Relaxed structures from a DFT study of Ru substituting for Si at the (011) twin boundary in C54 TiSi2

They can include metastable forms and reference structures, such as a clean host or a free molecule. Learned potentials proposed many of the starting structures, and made any amorphous part.

A slab (1 Ru, 127 Si and 64 Ti atoms), relaxed in r2SCAN with the first 40 atoms held:
192
Lattice="9.5577 5.9227 0 -9.5577 5.9227 0 0 0 36.36" pbc="T T F"
Si 0.636 0.672 14.702
Si -5.349 3.63 14.705
Si -0.57 3.63 14.705
Si 4.209 3.63 14.705
Si -4.143 6.595 14.702
Si 0.636 6.595 14.702
Si 5.415 6.595 14.702
Si -0.57 9.553 14.705
Si -2.964 2.669 15.547
Si 1.815 2.669 15.547
Si -6.527 5.633 15.548
Si -1.748 5.633 15.548
Si 3.031 5.633 15.548
Si 7.81 5.633 15.548
Si -2.964 8.592 15.547
Si 1.815 8.592 15.547
Ti -0.604 1.732 16.701
Ti -4.108 4.691 16.7
Ti 0.671 4.692 16.7
Ti 5.45 4.691 16.7
Ti -5.383 7.656 16.701
Ti -0.604 7.655 16.701
Ti 4.175 7.655 16.701
Ti 0.671 10.614 16.7
Si -2.963 2.673 17.856
Si 1.816 2.673 17.856
Si -6.526 5.635 17.856
Si -1.747 5.635 17.856
Si 3.032 5.635 17.856
Si 7.811 5.635 17.856
Si -2.963 8.596 17.856
Si 1.816 8.596 17.856
Si 0.637 0.671 18.694
Si -5.348 3.632 18.695
Si -0.569 3.632 18.695
Si 4.21 3.632 18.695
Si -4.142 6.594 18.694
Si 0.637 6.594 18.694
Si 5.416 6.594 18.694
Si -0.569 9.555 18.695
Si -0.462 3.108 6.436
Si 4.614 3.066 6.503
Si -5.049 3.152 6.473
Si -0.535 10.616 6.601
Ru 0.537 0.913 6.672
Si -0.583 5.388 6.8
Si 0.457 8.296 6.796
Si 4.04 5.315 6.92
Si -5.364 5.425 6.859
Ti 1.754 4.22 7.71
Ti -2.925 4.29 7.711
Ti 2.935 7.391 7.714
Ti 1.889 10.253 7.695
Ti 6.57 4.363 7.781
Ti -6.64 7.314 7.754
Ti -1.755 7.357 7.764
Ti -1.594 1.242 7.867
Si -4.106 6.34 8.74
Si 0.66 6.362 8.65
Si 5.412 6.368 8.707
Si -0.565 9.385 8.733
Si -5.32 3.399 8.803
Si -0.603 3.41 8.832
Si 4.193 3.381 8.804
Si -8.805 6.366 8.911
Si -2.971 2.433 9.694
Si -6.497 5.373 9.728
Si -1.753 5.374 9.716
Si 3.028 5.374 9.665
Si -2.978 8.367 9.709
Si 1.821 8.364 9.738
Si 1.84 2.453 9.789
Si 7.798 5.338 9.82
Ti -0.579 1.491 10.739
Ti -4.135 4.472 10.724
Ti 0.637 4.482 10.72
Ti 5.406 4.472 10.712
Ti -5.332 7.4 10.73
Ti -0.563 7.411 10.683
Ti 4.211 7.407 10.693
Ti 0.639 10.366 10.752
Si -1.767 3.545 11.669
Si 3.035 3.535 11.693
Si -7.721 6.482 11.687
Si -2.947 6.51 11.671
Si 1.829 6.509 11.661
Si 6.59 6.512 11.676
Si -1.762 9.438 11.686
Si 3.026 9.449 11.681
Si 0.63 2.524 12.721
Si -5.331 5.479 12.73
Si -0.555 5.481 12.724
Si 4.225 5.489 12.718
Si -4.152 8.443 12.723
Si 0.619 8.432 12.717
Si 5.394 8.448 12.714
Si -0.564 11.398 12.732
Ti -1.749 1.597 13.666
Ti -2.967 4.557 13.669
Ti 1.814 4.556 13.669
Ti 6.592 4.553 13.674
Ti -6.521 7.518 13.673
Ti -1.745 7.51 13.675
Ti 3.03 7.517 13.67
Ti 1.81 10.473 13.668
Ti -1.745 1.595 19.729
Ti -2.966 4.558 19.727
Ti 1.813 4.555 19.727
Ti 6.591 4.556 19.727
Ti -6.522 7.518 19.73
Ti -1.745 7.518 19.728
Ti 3.034 7.52 19.731
Ti 1.812 10.479 19.73
Si 0.624 2.528 20.681
Si -5.332 5.488 20.681
Si -0.555 5.491 20.683
Si 4.224 5.489 20.681
Si -4.155 8.448 20.682
Si 0.621 8.45 20.682
Si 5.404 8.453 20.683
Si -0.558 11.411 20.679
Si -1.755 3.544 21.723
Si 3.024 3.538 21.727
Si -7.734 6.496 21.722
Si -2.954 6.501 21.725
Si 1.823 6.506 21.728
Si 6.597 6.496 21.721
Si -1.756 9.46 21.725
Si 3.022 9.469 21.729
Ti -0.566 1.495 22.672
Ti -4.156 4.467 22.687
Ti 0.632 4.466 22.68
Ti 5.407 4.451 22.679
Ti -5.341 7.417 22.683
Ti -0.561 7.418 22.685
Ti 4.213 7.421 22.671
Ti 0.627 10.38 22.671
Si -2.965 2.427 23.628
Si 1.826 2.419 23.639
Si -1.756 5.38 23.638
Si 3.026 5.377 23.635
Si 7.803 5.377 23.635
Si -2.954 8.335 23.638
Si 1.822 8.345 23.637
Si -6.548 5.388 23.651
Si 0.638 0.451 24.651
Si -5.356 3.432 24.664
Si -0.539 3.427 24.671
Si 4.226 3.421 24.686
Si -4.158 6.386 24.694
Si 0.636 6.379 24.678
Si 5.397 6.372 24.658
Si -0.553 9.347 24.677
Ti -1.744 1.415 25.598
Ti 1.837 4.331 25.644
Ti 6.602 4.36 25.648
Ti -6.519 7.313 25.646
Ti -1.74 7.324 25.633
Ti 3.015 7.344 25.643
Ti -2.954 4.356 25.655
Ti 1.836 10.301 25.703
Si 0.655 2.293 26.582
Si -0.557 5.297 26.648
Si 4.177 5.288 26.611
Si -4.119 8.244 26.644
Si 5.381 8.224 26.556
Si -0.57 11.242 26.589
Si 0.645 8.26 26.673
Si -5.347 5.32 26.761
Si -2.931 6.244 27.538
Si 1.778 6.244 27.52
Si 6.584 6.312 27.467
Si -1.655 3.313 27.557
Si 3.053 3.278 27.643
Si -1.725 9.25 27.643
Si -7.737 6.332 27.657
Si 3.07 9.258 27.691
Ti -3.95 4.088 28.528
Ti 0.679 4.153 28.535
Ti 4.114 7.156 28.537
Ti -0.603 1.297 28.571
Ti 5.446 4.343 28.57
Ti -0.586 7.181 28.64
Ti 0.554 10.264 28.592
Ti -5.243 7.224 28.694
Si 1.953 2.036 29.492
Si 1.697 8.255 29.486
Si 7.803 4.917 29.61
Si -2.9 8.332 29.568
Si 6.402 6.8 29.75
Si 2.014 5.999 29.848
Si -2.931 6.05 29.878

A slab (128 Si and 64 Ti atoms), relaxed in r2SCAN with the first 40 atoms held:
192
Lattice="9.5577 5.9227 0 -9.5577 5.9227 0 0 0 36.36" pbc="T T F"
Si 0.636 0.672 14.702
Si -5.349 3.63 14.705
Si -0.57 3.63 14.705
Si 4.209 3.63 14.705
Si -4.143 6.595 14.702
Si 0.636 6.595 14.702
Si 5.415 6.595 14.702
Si -0.57 9.553 14.705
Si -2.964 2.669 15.547
Si 1.815 2.669 15.547
Si -6.527 5.633 15.548
Si -1.748 5.633 15.548
Si 3.031 5.633 15.548
Si 7.81 5.633 15.548
Si -2.964 8.592 15.547
Si 1.815 8.592 15.547
Ti -0.604 1.732 16.701
Ti -4.108 4.691 16.7
Ti 0.671 4.692 16.7
Ti 5.45 4.691 16.7
Ti -5.383 7.656 16.701
Ti -0.604 7.655 16.701
Ti 4.175 7.655 16.701
Ti 0.671 10.614 16.7
Si -2.963 2.673 17.856
Si 1.816 2.673 17.856
Si -6.526 5.635 17.856
Si -1.747 5.635 17.856
Si 3.032 5.635 17.856
Si 7.811 5.635 17.856
Si -2.963 8.596 17.856
Si 1.816 8.596 17.856
Si 0.637 0.671 18.694
Si -5.348 3.632 18.695
Si -0.569 3.632 18.695
Si 4.21 3.632 18.695
Si -4.142 6.594 18.694
Si 0.637 6.594 18.694
Si 5.416 6.594 18.694
Si -0.569 9.555 18.695
Si 4.79 2.988 6.549
Si -4.975 3.097 6.502
Si -0.751 3.32 6.485
Si 0.744 1.509 6.601
Si -0.399 5.626 6.68
Si -0.434 11.171 6.827
Si 4.097 5.249 6.908
Si -5.345 5.362 6.895
Si 0.578 8.061 6.935
Ti 1.733 4.2 7.657
Ti -2.912 4.348 7.718
Ti 2.984 7.337 7.736
Ti 1.885 10.222 7.678
Ti -1.715 1.315 7.83
Ti 6.613 4.393 7.795
Ti -6.527 7.322 7.785
Ti -1.774 7.368 7.802
Si 0.673 6.33 8.708
Si 5.411 6.363 8.722
Si -0.545 9.361 8.699
Si -5.316 3.386 8.813
Si 4.224 3.397 8.806
Si -8.871 6.327 8.766
Si -4.097 6.347 8.757
Si -0.623 3.4 8.853
Si -2.989 2.44 9.706
Si -6.495 5.352 9.718
Si -1.745 5.397 9.728
Si 3.025 5.361 9.662
Si -2.967 8.383 9.747
Si 1.837 8.358 9.744
Si 1.831 2.423 9.756
Si 7.826 5.364 9.784
Ti -0.56 1.49 10.706
Ti -4.134 4.469 10.736
Ti 0.646 4.465 10.711
Ti 5.416 4.486 10.724
Ti -5.345 7.404 10.713
Ti -0.558 7.418 10.713
Ti 4.211 7.391 10.707
Ti 0.644 10.361 10.739
Si -1.764 3.528 11.673
Si 3.026 3.533 11.686
Si -7.727 6.483 11.677
Si -2.948 6.51 11.671
Si 1.832 6.494 11.672
Si 6.609 6.509 11.677
Si -1.753 9.448 11.689
Si 3.031 9.448 11.685
Si 0.626 2.514 12.718
Si -5.336 5.478 12.727
Si -0.553 5.476 12.719
Si 4.222 5.482 12.722
Si -4.157 8.445 12.72
Si 0.628 8.431 12.725
Si 5.398 8.442 12.721
Si -0.556 11.402 12.723
Ti -1.746 1.595 13.668
Ti -2.965 4.555 13.669
Ti 1.813 4.553 13.67
Ti 6.591 4.554 13.674
Ti -6.526 7.517 13.669
Ti -1.745 7.511 13.67
Ti 3.034 7.516 13.671
Ti 1.813 10.474 13.672
Ti -1.745 1.595 19.729
Ti -2.966 4.558 19.727
Ti 1.813 4.555 19.728
Ti 6.591 4.555 19.728
Ti -6.522 7.518 19.73
Ti -1.745 7.518 19.728
Ti 3.034 7.52 19.731
Ti 1.813 10.479 19.73
Si 0.624 2.528 20.682
Si -5.332 5.488 20.681
Si -0.554 5.491 20.683
Si 4.224 5.489 20.681
Si -4.155 8.448 20.682
Si 0.621 8.45 20.682
Si 5.404 8.454 20.683
Si -0.558 11.411 20.679
Si -1.755 3.544 21.723
Si 3.024 3.538 21.727
Si -7.734 6.496 21.722
Si -2.954 6.501 21.725
Si 1.823 6.506 21.728
Si 6.597 6.497 21.722
Si -1.756 9.46 21.725
Si 3.022 9.469 21.729
Ti -0.565 1.494 22.672
Ti -4.156 4.467 22.687
Ti 0.632 4.466 22.681
Ti 5.408 4.451 22.679
Ti -5.34 7.417 22.684
Ti -0.56 7.418 22.685
Ti 4.213 7.422 22.671
Ti 0.627 10.38 22.671
Si -2.965 2.427 23.629
Si 1.827 2.419 23.639
Si -1.755 5.38 23.638
Si 3.026 5.377 23.635
Si 7.804 5.377 23.634
Si -2.954 8.335 23.638
Si 1.823 8.346 23.638
Si -6.548 5.387 23.651
Si 0.639 0.451 24.651
Si -5.355 3.433 24.665
Si -0.539 3.427 24.672
Si 4.226 3.421 24.686
Si -4.158 6.386 24.695
Si 0.636 6.378 24.678
Si 5.397 6.373 24.658
Si -0.553 9.347 24.677
Ti -1.743 1.415 25.598
Ti 1.837 4.331 25.644
Ti 6.602 4.36 25.648
Ti -6.519 7.313 25.646
Ti -1.74 7.323 25.633
Ti 3.015 7.344 25.643
Ti -2.953 4.356 25.656
Ti 1.837 10.301 25.704
Si 0.655 2.293 26.584
Si -0.557 5.297 26.648
Si 4.178 5.288 26.611
Si -4.118 8.244 26.643
Si 5.381 8.224 26.557
Si -0.569 11.241 26.589
Si 0.646 8.259 26.672
Si -5.347 5.321 26.763
Si -2.93 6.244 27.539
Si 1.78 6.243 27.52
Si 6.584 6.312 27.466
Si -1.655 3.312 27.557
Si 3.053 3.278 27.643
Si -1.724 9.25 27.641
Si -7.736 6.333 27.66
Si 3.071 9.258 27.691
Ti -3.949 4.089 28.529
Ti 0.679 4.152 28.536
Ti 4.115 7.156 28.538
Ti -0.603 1.296 28.572
Ti 5.446 4.342 28.569
Ti -0.585 7.181 28.64
Ti 0.556 10.263 28.592
Ti -5.242 7.227 28.695
Si 1.956 2.04 29.494
Si 1.699 8.254 29.487
Si 7.804 4.908 29.613
Si -2.894 8.335 29.57
Si 6.404 6.793 29.749
Si 2.016 5.998 29.848
Si -2.93 6.051 29.879
